crystal; space group; functional; VB1–VB2 splitting [eV]
rhombohedral Cs₂NaSbF₆; R3̄m; DFT (r2SCAN); 0.00
tetragonal Rb₃PaSe₈; I4̄2m; r2SCAN+rVV10; 0.32
C4H2P2OCl4; P-421m; r2SCAN+rVV10; 0.00
monoclinic C₄H₈N₁₂O₆; P2₁/c; r2SCAN+rVV10; 0.07
monoclinic KBe₂H₅; C2; DFT (r2SCAN); 1.00
cubic Li₃TlZn₄F₁₂; Im3̄; DFT (r2SCAN); 1.12
triclinic C₁₆H₁₂N₂OS; P1̄; r2SCAN+rVV10; 0.15
orthorhombic BaSn₂S₄; Pnma; r2SCAN+rVV10; 0.11
tetragonal CuHg₂AlS₄; I4̄; DFT (r2SCAN); 0.00
C10H8N2S2; C2221; r2SCAN+rVV10; 0.00
LaPd2H3; Cc; DFT (r2SCAN); 0.19
monoclinic CuScSe₂; C2/m; DFT (r2SCAN); 0.00
cubic Ba₄As₂Se; Fd3̄m; r2SCAN+rVV10; 0.00
rhombohedral CsSbO₃; R3̄; DFT (r2SCAN); 0.00
Na3Tm2BiS6; C2/m; DFT (r2SCAN); 0.29
monoclinic K₃Sc₂AlSe₆; C2/m; r2SCAN+rVV10; 0.00
trigonal NdTbO₂(CN₂); P3m1; DFT (r2SCAN); 0.00
monoclinic C₂₈H₂₄N₂O₂S; C2; r2SCAN+rVV10; 0.07
monoclinic Na3YCl6; P21/c; r2SCAN+rVV10; 0.00
rhombohedral Cs₃AgS₂; R3̄c; r2SCAN+rVV10; 0.00
Rb3Ca2BiO6; C2/m; DFT (r2SCAN); 0.00
tetragonal K₂Ca₂BiP; P4mm; r2SCAN+rVV10; 0.00
orthorhombic LiEr₂(SO₄)₂F₃; Pbcn; DFT (r2SCAN); 0.00
Cs3AuGe4; Pmmn; DFT (r2SCAN); 0.00